First-principles data

CaCd$_{2}$Sb$_{2}$ in P-3m1, No. 164 by r²SCAN → ion-clamped dielectric constant 13.34
ThCuBeSi$_{2}$ in I-4m2, No. 119 by r2SCAN+rVV10 → E$_{f}$ -0.46 eV per atom
KCuO in Pnma, No. 62 by the Bethe-Salpeter equation (on r2SCAN's bands) → E$_{b}$^BSE (lowest singlet exciton) 0.827 eV, energy of the first bright exciton relative to the lowest singlet exciton 187 meV, first bright exciton's total oscillator strength 0.57 per nm³, f$_{osc}$ (first bright exciton, optimal polarization) 1.7 per nm³, singlet–triplet energy gap ΔE$_{ST}$ 233.8 meV
Y$_{3}$Si$_{3}$Cl$_{2}$ in C2/m, No. 12 by r2SCAN+rVV10 → E$_{f}$ -1.44 eV per atom
ZrNi$_{4}$Be$_{8}$ in I4/mmm, No. 139 by PBE → min. plasma freq. over all directions 4.47 eV, maximum plasma frequency over all directions 5.30 eV, rms Fermi velocity 3.77 10⁵ m/s, ρλ product 9.1 10⁻¹⁶ Ω m², best-axis resistivity scaling figure of merit ρ$_{0}$ × λ 7.7 10⁻¹⁶ Ω m², product of bulk resistivity and mean free path along the least favourable axis 10.0 10⁻¹⁶ Ω m²
Y$_{2}$Ti$_{3}$O$_{9}$ in P2$_{1}$/m, No. 11 by r²SCAN → density ρ 4.65 g/cm^3, E$_{hull}$ (compound itself excluded from the hull) 22 meV atom⁻¹, cohesive energy per atom 6.98 eV per atom
NaCaP in F-43m, No. 216 by HSE06 → calculated band-gap energy 2.58 eV
MgAuIn in P4$_{2}$/mmc, No. 131 by r²SCAN → width of the energy window where the principal components of Re ε differ in sign 0.00 eV, chroma C* 10, CIE L* 89, redness (a*) -5, colour coordinate b* 9, lowest of the three principal plasma energies 7.05 eV
UMoB4 in P6/mmm by PBE → density ρ 10.58 g/cm^3, cohesive energy per atom 6.81 eV per atom, density of states at the Fermi level 0.79 per eV per atom
CsAl$_{2}$OF$_{5}$ in Imma, No. 74 by HSE06 → E$_{f}$ -3.39 eV per atom
MgHg$_{3}$ in Pm-3m, No. 221 by linear response in PBEsol → electron-phonon coupling strength 0.90
Ca$_{3}$N$_{2}$H$_{4}$ in R-3m, No. 166, temperature: 300, carriers: electrons, doping: 19 by r²SCAN → conduction-band deformation potential 1.6 eV, ε$_{∞}$ used in AMSET 4.2
IrTeI in C2/m, No. 12, temperature: 300 by Boltzmann equation in r2SCAN+rVV10 → r2SCAN BTE lattice thermal conductivity at room temperature, averaged over x, y and z 10.19 W/m·K
Nb$_{5}$B$_{8}$F$_{2}$ in R-3m, No. 166 by r²SCAN → volume per atom 10.8 Å^3/atom
HoAuCd in P-62m, No. 189 by PBEsol, at 300 K with vibrations → vibrationally corrected PBEsol equilibrium volume at room temperature 21.81 Å^3/atom
chalcopyrite copper aluminum selenide by a calculation of effective masses (r2SCAN on HSE06's structure, without spin-orbit coupling) → ⟨m$_{h}$*⟩ 1.07 mₑ, electron density-of-states effective mass 0.16 mₑ, minimum directional electron effective mass 0.16 mₑ, electron effective mass in the heaviest direction 0.17 mₑ, energy separation to the next conduction band at the CBM 0.65 eV, valence-band DOS effective mass 1.10 mₑ